With DFT (r2SCAN), we obtain for SnSbTe (P3m1, trigonal) a flat-surface solar absorptance of 15 %, a plasmonic quality factor −ε$_{1}$/ε$_{2}$ at 300 nm of 1.62, an optical reflectivity at a wavelength of 300 nm of 68 %, a T$_{vis}$ (daylight, 10 nm thick film) of 22 % and a difference in %R between polarizations (λ = 300 nm) of 5 points.
With DFT (r2SCAN), we obtain for YNi$_{4}$P$_{2}$ (P4$_{2}$/mnm, tetragonal) a flat-surface solar absorptance of 43 %, a plasmonic quality factor −ε$_{1}$/ε$_{2}$ at 633 nm of 0.24, an optical reflectivity at a wavelength of 633 nm of 53 %, a difference in %R between polarizations (λ = 633 nm) of 10 points, a principal plasma energy ratio ħω_p,mid/ħω_p,max of 0.81 and a T$_{vis}$ (daylight, 10 nm thick film) of 36 %.
With DFT (r2SCAN), we obtain for Ca2Pd2In (C2/c) a flat-surface solar absorptance of 36 %, a plasmonic quality factor −ε$_{1}$/ε$_{2}$ at 300 nm of 0.00, an optical reflectivity at a wavelength of 300 nm of 30 %, a T$_{vis}$ (daylight, 10 nm thick film) of 38 %, a difference in %R between polarizations (λ = 300 nm) of 9 points and a principal plasma energy ratio ħω_p,mid/ħω_p,max of 0.67.
With r2SCAN+rVV10, we obtain for Th$_{2}$SbN$_{2}$ (I4/mmm, tetragonal) a flat-surface solar absorptance of 61 %, a plasmonic quality factor −ε$_{1}$/ε$_{2}$ at 633 nm of 0.00 and an optical reflectivity at a wavelength of 633 nm of 16 %.
Calculations on ScRuP (P$\bar{6}$2m, hexagonal) with DFT (r2SCAN) yield a flat-surface solar absorptance of 48 %, a plasmonic quality factor −ε$_{1}$/ε$_{2}$ at 450 nm of 0.00, an optical reflectivity at a wavelength of 450 nm of 47 % and a difference in %R between polarizations (λ = 450 nm) of 8 points.
Calculations on Y$_{2}$PdIn (Fm$\bar{3}$m, cubic) with DFT (r2SCAN) yield a flat-surface solar absorptance of 49 %, a plasmonic quality factor −ε$_{1}$/ε$_{2}$ at 633 nm of 0.00, an optical reflectivity at a wavelength of 633 nm of 42 %, a T$_{vis}$ (daylight, 10 nm thick film) of 43 %, a difference in %R between polarizations (λ = 633 nm) of 0 points and a mean interband contribution to Im ε between 800 and 2500 nm of 15.1.
With DFT (r2SCAN), we obtain for NaMo$_{6}$Se$_{8}$ (R$\bar{3}$, rhombohedral) a flat-surface solar absorptance of 64 %, a T$_{vis}$ (daylight, 200 nm thick film) of 0.0 %, a principal plasma energy ratio ħω_p,mid/ħω_p,max of 1, an optical reflectivity at a wavelength of 555 nm of 41 %, a plasmonic quality factor −ε$_{1}$/ε$_{2}$ at 555 nm of 0.00 and a difference in %R between polarizations (λ = 555 nm) of 0 points.
With DFT (r2SCAN), we obtain for Li$_{6}$Cu$_{8}$Al$_{15}$ (P$\bar{3}$m1, trigonal) a flat-surface solar absorptance of 34 %, a plasmonic quality factor −ε$_{1}$/ε$_{2}$ at 633 nm of 0.00, an optical reflectivity at a wavelength of 633 nm of 61 %, a T$_{vis}$ (daylight, 10 nm thick film) of 12 %, a difference in %R between polarizations (λ = 633 nm) of 4 points and a principal plasma energy ratio ħω_p,mid/ħω_p,max of 1.
Calculations on MgCu$_{2}$Ge (Fm$\bar{3}$m, cubic) with DFT (r2SCAN) yield a flat-surface solar absorptance of 37 %, a plasmonic quality factor −ε$_{1}$/ε$_{2}$ at 633 nm of 0.00, an optical reflectivity at a wavelength of 633 nm of 58 %, a T$_{vis}$ (daylight, 10 nm thick film) of 10 %, a difference in %R between polarizations (λ = 633 nm) of 0 points and a principal plasma energy ratio ħω_p,mid/ħω_p,max of 1.
Calculations on ScFeCoSi2 (I-4m2) with DFT (r2SCAN) yield a flat-surface solar absorptance of 48 %, a T$_{vis}$ (daylight, 200 nm thick film) of 0.0 %, an optical reflectivity at a wavelength of 633 nm of 45 %, a plasmonic quality factor −ε$_{1}$/ε$_{2}$ at 633 nm of 0.07 and a difference in %R between polarizations (λ = 633 nm) of 24 points.
With DFT (r2SCAN), we obtain for LiCaCd (Cmcm, orthorhombic) a flat-surface solar absorptance of 23 %, a plasmonic quality factor −ε$_{1}$/ε$_{2}$ at 633 nm of 1.63, an optical reflectivity at a wavelength of 633 nm of 77 %, a T$_{vis}$ (daylight, 10 nm thick film) of 47 %, a difference in %R between polarizations (λ = 633 nm) of 3 points and a principal plasma energy ratio ħω_p,mid/ħω_p,max of 0.85.
Calculations on Heusler LiPd2Ga (Fm-3m) with DFT (r2SCAN) yield a flat-surface solar absorptance of 29 %, a plasmonic quality factor −ε$_{1}$/ε$_{2}$ at 633 nm of 0.93, an optical reflectivity at a wavelength of 633 nm of 66 %, a T$_{vis}$ (daylight, 10 nm thick film) of 42 %, a difference in %R between polarizations (λ = 633 nm) of 0 points and a principal plasma energy ratio ħω_p,mid/ħω_p,max of 1.
Calculations on LiMgCdIn (F-43m) with DFT (r2SCAN) yield a flat-surface solar absorptance of 17 %, a plasmonic quality factor −ε$_{1}$/ε$_{2}$ at 250 nm of 2.76, an optical reflectivity at a wavelength of 250 nm of 78 %, a T$_{vis}$ (daylight, 10 nm thick film) of 27 %, a difference in %R between polarizations (λ = 250 nm) of 0 points and a principal plasma energy ratio ħω_p,mid/ħω_p,max of 1.
Calculations on CaIn$_{3}$ (Pm$\bar{3}$m, cubic) with DFT (r2SCAN) yield a flat-surface solar absorptance of 17 %, a plasmonic quality factor −ε$_{1}$/ε$_{2}$ at 633 nm of 1.81, an optical reflectivity at a wavelength of 633 nm of 84 %, a T$_{vis}$ (daylight, 10 nm thick film) of 23 % and a difference in %R between polarizations (λ = 633 nm) of 0 points.
Calculations on Heusler YPd$_{2}$Sn with DFT (r2SCAN) yield a flat-surface solar absorptance of 44 %, a plasmonic quality factor −ε$_{1}$/ε$_{2}$ at 633 nm of 0.42, an optical reflectivity at a wavelength of 633 nm of 57 % and a T$_{vis}$ (daylight, 10 nm thick film) of 42 %.
Calculations on NiZn3 (Fm-3m) with DFT (r2SCAN) yield a flat-surface solar absorptance of 32 %, a plasmonic quality factor −ε$_{1}$/ε$_{2}$ at 633 nm of 0.31, an optical reflectivity at a wavelength of 633 nm of 45 %, a T$_{vis}$ (daylight, 10 nm thick film) of 41 %, a difference in %R between polarizations (λ = 633 nm) of 0 points and a mean interband contribution to Im ε between 800 and 2500 nm of 4.8.
Calculations on CaCu$_{3}$Zn$_{2}$ (Cmmm, orthorhombic) with DFT (r2SCAN) yield a flat-surface solar absorptance of 20 %, a plasmonic quality factor −ε$_{1}$/ε$_{2}$ at 800 nm of 2.52, an optical reflectivity at a wavelength of 800 nm of 88 %, a T$_{vis}$ (daylight, 10 nm thick film) of 49 %, a difference in %R between polarizations (λ = 800 nm) of 13 points and a principal plasma energy ratio ħω_p,mid/ħω_p,max of 0.78.
Calculations on Hg$_{4}$ZrCl$_{6}$ (P$\bar{3}$1m, trigonal) with r2SCAN+rVV10 yield a flat-surface solar absorptance of 56 %, a plasmonic quality factor −ε$_{1}$/ε$_{2}$ at 633 nm of 0.00, an optical reflectivity at a wavelength of 633 nm of 39 %, a T$_{vis}$ (daylight, 10 nm thick film) of 73 %, a difference in %R between polarizations (λ = 633 nm) of 26 points and a principal plasma energy ratio ħω_p,mid/ħω_p,max of 1.
Calculations on Ni2B (I4/mcm) with DFT (r2SCAN) yield a flat-surface solar absorptance of 41 %, a plasmonic quality factor −ε$_{1}$/ε$_{2}$ at 633 nm of 0.00, an optical reflectivity at a wavelength of 633 nm of 54 % and a T$_{vis}$ (daylight, 10 nm thick film) of 20 %.
With DFT (r2SCAN), we obtain for SrSnP (P4/nmm, tetragonal) a flat-surface solar absorptance of 56 %, a plasmonic quality factor −ε$_{1}$/ε$_{2}$ at 800 nm of 0.00, an optical reflectivity at a wavelength of 800 nm of 48 %, a T$_{vis}$ (daylight, 10 nm thick film) of 43 %, a difference in %R between polarizations (λ = 800 nm) of 22 points and a principal plasma energy ratio ħω_p,mid/ħω_p,max of 1.
With r2SCAN+rVV10, we obtain for BiPtTe (P2$_{1}$3, cubic) a flat-surface solar absorptance of 45 %.
With DFT (r2SCAN), we obtain for BaSrSn$_{6}$ (P$\bar{6}$m2, hexagonal) a flat-surface solar absorptance of 37 %, a plasmonic quality factor −ε$_{1}$/ε$_{2}$ at 633 nm of 0.01, an optical reflectivity at a wavelength of 633 nm of 64 % and a T$_{vis}$ (daylight, 10 nm thick film) of 19 %.
With r2SCAN+rVV10, we obtain for LiSnSb2 (P4/mmm) a flat-surface solar absorptance of 17 % and a plasmonic quality factor −ε$_{1}$/ε$_{2}$ at 300 nm of 1.18.
With DFT (r2SCAN), we obtain for Heusler YPd$_{2}$Sb a flat-surface solar absorptance of 49 %, a plasmonic quality factor −ε$_{1}$/ε$_{2}$ at 633 nm of 0.19, an optical reflectivity at a wavelength of 633 nm of 62 %, a T$_{vis}$ (daylight, 10 nm thick film) of 32 %, a difference in %R between polarizations (λ = 633 nm) of 0 points and a principal plasma energy ratio ħω_p,mid/ħω_p,max of 1.